lithium zirconium nitride (Li$_2$ZrN$_2$) [P$\bar{3}$m1]; PBE (remark: doubtful: it includes the strain energy of another functional's geometry); heat of formation -1.2 eV/atom
InBGaAl2P5 [R3m]; LDA (remark: doubtful: it includes the strain energy of another functional's geometry); heat of formation -0.3 eV/atom
rhombohedral Bi2Se3 [R-3m]; LDA; heat of formation -0.3 eV/atom [experimental value: formation enthalpy = -33.45 kcal/mol (298 K, thermochemical measurement)]
ordered In$_{0.5}$Ga$_{0.5}$Se [P4/nbm]; PBEsol; heat of formation -0.4 eV/atom
Ga$_3$In$_3$SbP$_5$ [P31m]; PBE (remark: doubtful: it includes the strain energy of another functional's geometry); heat of formation -0.2 eV/atom
WAsBr [Pm]; rev-vdW-DF2; heat of formation 0.0 eV/atom
Pd3PtTe4 [P-3m1]; PBE (remark: doubtful: it includes the strain energy of another functional's geometry); heat of formation -0.2 eV/atom
BiSbSeTe2 [R3m]; PET-OMAD-S+D3(BJ) (machine-learned potential); heat of formation -0.2 eV/atom
Ga3AlP4 [Amm2]; LDA; heat of formation -0.5 eV/atom
ReMoS$_2$Te$_2$ [Imm2]; rev-vdW-DF2 (remark: doubtful: it includes the strain energy of another functional's geometry); heat of formation -0.5 eV/atom
ScAlO3 [R3c]; PW91 (remark: doubtful: it includes the strain energy of another functional's geometry); heat of formation -3.3 eV/atom
MnBaGe [P4/nmm]; rev-vdW-DF2 (remark: doubtful: it includes the strain energy of another functional's geometry); heat of formation -0.2 eV/atom
C49 zirconium disilicide; LDA (remark: doubtful: it includes the strain energy of another functional's geometry); heat of formation -0.7 eV/atom [experimental value: formation enthalpy = -162 kJ/mol]
Sn$_3$HfGe$_2$Si$_2$O$_{16}$ [C2]; SevenNet-l3i5 (machine-learned potential); heat of formation -2.0 eV/atom
Ga$_3$AlTe$_2$SeS, sheet; PET-OMAD-S+D3(BJ) (machine-learned potential); heat of formation -0.3 eV/atom
Ni$_3$Fe$_2$Mn [Pmmm]; PBEsol; heat of formation 0.0 eV/atom
rock-salt MgSe [Fm-3m]; PET-MAD-S 1.6 (machine-learned potential); heat of formation -1.5 eV/atom [experimental value: formation enthalpy = -272.3 kJ/mol (rocksalt, 298 K)]
Pd$_4$Ni$_3$Co [R$\bar{3}$m]; PBEsol; heat of formation 0.1 eV/atom
SnTaTe$_4$ [P2/m], sheet, 1 layer; PBE+D3(BJ); heat of formation -0.1 eV/atom
ordered PbS$_{0.5}$Se$_{0.5}$ [Pmn2$_1$]; PBEsol; heat of formation -0.5 eV/atom
Mo$_3$WSeTe$_7$ [Pm]; SevenNet-l3i5 (machine-learned potential) (remark: doubtful: it includes the strain energy of another functional's geometry); heat of formation -0.2 eV/atom
Ga$_2$Cu$_2$S$_3$Se [C2]; PBE (remark: doubtful: it includes the strain energy of another functional's geometry); heat of formation -0.5 eV/atom
MoSeTe [P6$_3$mc], sheet, 1 layer; PBE+D3(BJ); heat of formation -0.3 eV/atom
ordered PtGe$_{0.25}$Si$_{0.75}$ [Pm]; PET-OMat-S (machine-learned potential); heat of formation -0.6 eV/atom